formula & space group & theory & density of states N(E) averaged over approximately E$_F$ ± 0.2 eV [states/eV per atom] \\
\hline
MgNbCu4 & F-43m & r²SCAN-L & 0.809 \\